formula; case; functional; remark; enthalpy relative to the P3121 phase [meV per atom]
high quartz (SiO2); P = 9 GPa; PBE+D3(BJ); doubtful: it includes the strain energy of another functional's geometry; 109.7